Calculations on the reaction Hf-O + H2 → Hf-H + H-O of one molecule with one Hf-O bond in a-HfAl2O5 (at one 2.11 Å bond picked as typical, with the attacked Hf bonded to 7 O, and the leaving O to 2 Al and 1 Hf at angles of 100° and 101° to the bond, at the transition state) with r²SCAN+rVV10 (remark: a learned potential made the glass; other bonds change too; the attacked bond doesn't fully break) yield a q_Bader(attacked Hf) of 2.60 e, a partial charge (Bader) on the leaving O of -1.48 e, a Bader charge on the attacking H atom of the molecule of -0.44 e and an atoms-in-molecules (AIM) net charge of the transferred hydrogen of 0.34 e.
Calculations on the reaction Hf-O + H2 → Hf-H + H-O of one molecule with one Hf-O bond in amorphous La2Hf2O7 (at one 1.98 Å bond picked for a low transition state, with the attacked Hf bonded to 6 O, and the leaving O to 1 Hf and 2 La at angles of 106° and 128° to the bond, with the molecule beside it, before it reacts) with r²SCAN+rVV10 (remark: a learned potential made the glass) yield a q_Bader(attacked Hf) of 2.57 e, a partial charge (Bader) on the leaving O of -1.33 e, a Bader charge on the attacking H atom of the molecule of -0.02 e and an atoms-in-molecules (AIM) net charge of the transferred hydrogen of -0.02 e.
With r²SCAN+rVV10, we obtain for the reaction Hf-N + HCl → Hf-Cl + H-N of one molecule with one Hf-N bond in a-Hf2Si2O5N2 (at one 2.41 Å bond picked as typical, with the attacked Hf bonded to 5 O and 3 N, and the leaving N to 2 Si and 2 Hf at angles of 90°, 97° and 129° to the bond, before the molecule comes) (remark: a learned potential made the glass) a q_Bader(attacked Hf) of 2.56 e and a partial charge (Bader) on the leaving N of -2.16 e.